DFT results

## amorphous form of InGaZnO4, In atom (bonded to 6 O; 3.59 Å from the defect) at an O vacancy (charge +2; the missing O was bonded to 1 In, 1 Ga and 2 Zn; nearest metals Zn at 2.2 Å, Zn at 2.4 Å, In at 2.4 Å, Ga at 3.0 Å and In at 3.6 Å)
r2SCAN meta-GGA results
remark: not checked against measurements; a learned potential made the glass; includes a lasting rearrangement of the glass; without the cell's charged background, about 0.2 eV higher per unit of positive charge; with the core hole its sign may differ
In 1s binding energy shift without final-state effects, relative to the In average in the defect-free film: -0.22 eV
In 1s binding energy shift in the initial-state approximation, relative to the same atom without the defect: -0.07 eV

## theta-CuAl2, Hf at the Al position (Hf_Al)
r2SCAN meta-GGA results
remark: not checked against measurements
relaxation volume ΔV_rel: 6.2 Å3
formation energy sensitivity to equibiaxial tensile strain in the (001) plane, ∂E_form/∂ε: 28 meV/%
strain derivative of the defect formation energy under uniaxial tension along [100]: 9 meV/%

## near-interface O vacancy in SiO2/Si3N4, a-SiO2 side, 4.1 Å from interface 2, site with 2 Si nearest neighbors
HSE06 hybrid DFT results
remark: one site in one model; this method missed its lab check
isotropic 29Si hyperfine parameter at the most spin-polarized atom in charge state -1: -1199.2 MHz

## orthorhombic Pca2_1 HfO2 with Al and Ce on 6.25% and 3.12% of the cation sites and compensating V_O on 1.56% of the O sites, zero stress, single Hf29Al2CeO63 SQS, single domain, axis 1 ∥ long axis, axis 3 ∥ P (fluorite reference)
DFT-LDA results
remark: not checked against measurements
piezoelectric stress constant e33: -1.73 C m⁻²
piezoelectric stress constant e31: -1.11 C m⁻²
piezoelectric stress constant e32: -1.48 C m⁻²
piezoelectric stress constant e15: -0.08 C m⁻²
piezoelectric stress constant e24: 0.80 C m⁻²

## gaseous NbS⁻, triplet, anion of: niobium monosulfide
ωB97X-D3(BJ) results
remark: a ground state's spin is unsure
charge on the Nb atom from Hirshfeld population analysis (HPA): -0.42 e
charge on the S atom from Hirshfeld population analysis (HPA): -0.58 e
Hirshfeld Nα − Nβ for the Nb atom: 2.06
Hirshfeld Nα − Nβ for the S atom: -0.06

## an isolated pair of neutral N and Zr atoms, lowest electronic state found, relative to the separate atoms
scalar-relativistic CCSD(T) results
remark: not checked against measurements
interatomic potential energy U(r) at r = 1.4 Å: -2.598 eV
interatomic potential energy U(r) at r = 1.5 Å: -4.634 eV

## gas-phase reaction Al(N(CH3)2)(CH3)2 → AlH(CH3)2 + CH3NCH2
transition-state theory on CCSD(T)//PBE0-D3(BJ) with Lindemann falloff results
remark: the same calculation in ωB97M-V missed its lab check on main-group rates; the saddle lies below the separated products
log10 of the rate constant in s⁻¹ at 300 °C in 100 Pa of N2: -2.0

## H-terminated Si(100)-(2×1), one H per dimer atom, etch step (*Si)SiCl3 + HCl(g) → *SiH + SiCl4(g) (HCl breaking the last Si-Si back bond; once the site has reacted with 2 HCl), lateral cell area of 1.18 nm²
rev-vdW-DF2//r2SCAN+rVV10 results
remark: not checked against measurements
E_ads of the reactant prior to reaction (more negative = stronger binding): -0.17 eV

## O interstitial in amorphous In-Ga-Zn-O (In:Ga:Zn = 1:4:1), at a site where it rests at charge 0 as a peroxide ion, with O bonded to Zn at 1.96 Å, Ga at 2.08 Å, and O bonded to Ga at 1.88 Å, Zn at 2.08 Å
r2SCAN meta-GGA results
remark: a learned potential made the glass; not checked against measurements, and a related check on crystals missed; a single hole may be bound too weakly; one site in one model
effective electron–electron correlation energy U: -0.10 eV

## amorphous SiO2 with 4.1 OH per nm², C atom (in CH3O3S; bonded to 3 H and S) of the adsorbed product of the step OH* + MeSO3H → O3SMe* + H2O, coverage 0.69 per nm²
PBEsol ΔSCF on r2SCAN+rVV10 geometries results
remark: its lab check passed, but had no case like this; one small patch, and a learned potential made the glass; the surface is metastable, as it has a lower form; the product may have lower forms
carbon 1s ionisation energy referred to the adsorbate-free surface's vacuum level after calibration against a single measured line: 292.01 eV

## gaseous NiOCl⁻, triplet, anion of: chlorooxonickel
ωB97X-D3(BJ) results
zero-point energy: 0.093 eV

## amorphous Si3N4 with 4.3×10¹⁴ cm⁻² NH2 and 4.3×10¹⁴ cm⁻² NH, MoO2Cl2 adsorbed on a full inhibitor layer of acetylacetone (enol) (bound by Hacac + NH2* → C5H7O2* + NH3; 3.4 per nm²), less one molecule per cell,, lateral cell area: 1.16 nm²
rev-vdW-DF2//r2SCAN+rVV10 results
remark: not checked against measurements; one patch of a glass that a learned potential made; the slab has a lower form
adsorption energy for molecular (undissociated) adsorption, negative if favorable: -0.82 eV

## decomposition of adsorbed acetylacetonate to CH3C(O)CHC(CH2)O* and H* over Ru(0001), acac: acetylacetonate
r2SCAN+rVV10//rev-vdW-DF2 results
remark: not checked against measurements
reaction energy relative to isolated adsorbed species, without coadsorbate interactions: -0.72 eV

## the gas-phase dissociative ionization e⁻ + GaCl2I → GaClI⁺ + Cl + 2 e⁻
PBE0-D3(BJ)//ωB97X-D3(BJ) results
remark: not checked against measurements
thermodynamic threshold energy at 0 K: 11.74 eV

## an isolated pair of neutral Si and Te atoms, lowest electronic state found, relative to the separate atoms
scalar-relativistic ωB97M-V results
remark: not checked against measurements
interatomic potential energy U(r) at r = 0.6 Å: 807.0 eV
interatomic potential energy U(r) at r = 0.7 Å: 493.1 eV
interatomic potential energy U(r) at r = 0.8 Å: 301.3 eV
interatomic potential energy U(r) at r = 0.9 Å: 189.3 eV
interatomic potential energy U(r) at r = 1 Å: 123.2 eV
interatomic potential energy U(r) at r = 1.1 Å: 82.33 eV

## Ir (Fm-3m, cubic), isolated 3 nm thick (110) slab, 22 atomic layers thick, [1-10] transport at 300 K, states projected onto atom-centered spheres
r2SCAN meta-GGA results
fraction of the ballistic conductance carried by layer 7 from the top: 4.4 %
fraction of the ballistic conductance carried by layer 8 from the top: 4.4 %
fraction of the ballistic conductance carried by layer 9 from the top: 4.3 %
fraction of the ballistic conductance carried by layer 10 from the top: 4.4 %
fraction of the ballistic conductance carried by layer 11 from the top: 4.4 %

## SiH3* → SiH2* + H* on the Si-terminated NiSi2(111) surface
rev-vdW-DF2 results
remark: not checked against measurements
reaction energy relative to isolated adsorbed species, without coadsorbate interactions: 0.04 eV

## added La atom in a-TiO2, total charge +3, sample mean over the set of cells
DD-PBE0 on r2SCAN geometries results
remark: not checked against measurements; a learned potential made the glass; a lower path may be missing
overall barrier to travel 10 Å from the most stable position: 4.42 eV

## isolated Ru⁰–Os⁰ atom pair, lowest electronic state found, relative to the separated-atom limit
scalar-relativistic LDA results
remark: not checked against measurements; lacks spin-orbit coupling, which matters here
interatomic potential energy U(r) at r = 1.8 Å: -4.589 eV
interatomic potential energy U(r) at r = 2 Å: -5.864 eV

## Pt(111) + 1.2 I/nm² (adsorbed on the bare surface), reaction 1/2 I2(g) → I(surface), lateral cell area of 0.80 nm²
rev-vdW-DF2//r2SCAN+rVV10 results
remark: r2SCAN+rVV10 missed its lab check; r2SCAN+rVV10's magnetism here may be an artefact
integral reaction energy at this coverage, averaged from zero coverage: -1.84 eV

## Ag (Fm-3m), Al on Ag's site
RPBE results
remark: the same calculation in PBEsol missed its lab check
diagonal component of the isotropic elastic dipole tensor, P11 = P22 = P33 (positive for lattice expansion): -1.8 eV

## RhO(hfac)* dissociation to RhO* + hfac* on the (111) face of rhodium, hfac: hexafluoroacetylacetonate
harmonic transition-state theory on optB88-vdW//rev-vdW-DF2 results
remark: the same calculation in rev-vdW-DF2 missed its lab check on barriers
log10 k_fwd (s⁻¹) at 200 °C: 5.0
log10 k_fwd (s⁻¹) at 300 °C: 6.4
log10 k_fwd (s⁻¹) at 400 °C: 7.4
log10 of the backward rate constant in site⁻¹ s⁻¹ at 300 °C and unit coverages: 11.3

## the aqueous equilibrium C6H6NO2⁺ ⇌ C6H5NO2 + H⁺, ligand, in any protonation state: picolinate
PBE0-D3(BJ)/SMD//B3LYP-D4 with 12 explicit outer waters results
remark: the method's mean absolute error on like measurements is 1.6 log units
−log₁₀ Ka (T = 25 °C): 0.0

## Mo(110) (clean surface), surface Mo atom (bonded to 10 Mo, and to O of the adsorbate; 0.1 Å above the adsorbate-free surface's top heavy atom; one of 2 alike) beside intact adsorbed CO2, surface concentration Γ = 0.89 nm⁻²
RPBE ΔSCF on r2SCAN+rVV10 geometries results
remark: at best metastable, as a reacted form is lower
molybdenum 3d5/2 electron binding energy below the Fermi level after calibration against a single experimental peak: 227.85 eV
ΔBE(Mo 3d5/2) vs. the substrate peak: -0.05 eV